Calculated properties

We ran r2SCAN ΔSCF on r2SCAN+rVV10 geometries on a surface Ge atom (bonded to 3 Ge, and to Si of the adsorbate; 0.3 Å below the adsorbate-free surface's top heavy atom) beside the adsorbed product of the step SiMe3(NMe2) → SiMe3* + NMe2* on clean (100) surface of germanium with p(2×2) ordering of buckled dimers (coverage = 0.78/nm2) (remark: its lab check passed, but had no case like this; a 3p hole stands in for the 3d one; the product may have lower forms) and found that its Ge 3d5/2 core-electron binding energy (CEBE) from the adsorbate-free substrate's vacuum level on a scale anchored to one measured line is 33.71 eV, its Ge 3d5/2 binding energy shift relative to the substrate peak is -0.09 eV, its initial-state Ge 3d5/2 chemical shift referenced to the substrate signal is -0.18 eV and its Ge 3d5/2 core-level shift from the substrate line (final-state part only) is 0.09 eV. When a surface Ge atom (bonded to 2 Ge and Si; 0.2 Å above the adsorbate-free surface's top heavy atom) beside reacted 1,3-dimethylimidazol-2-ylidene (turned into C5H9N2 (with H from the slab, with no bond to the surface)) on Si0.5Ge0.5(100)-(2×1), with one H on each dimer atom (coverage 0.82 per nm²) is calculated with r2SCAN ΔSCF on r2SCAN+rVV10 geometries (remark: one random arrangement of the alloy; a 3p hole stands in for the 3d one; other products may be lower), the Ge 3d5/2 core-electron binding energy (CEBE) from the adsorbate-free substrate's vacuum level on a scale anchored to one measured line is 33.22 eV, the Ge 3d5/2 binding energy shift relative to the substrate peak is -0.42 eV, the initial-state Ge 3d5/2 chemical shift referenced to the substrate signal is -0.36 eV and the Ge 3d5/2 core-level shift from the substrate line (final-state part only) is -0.06 eV.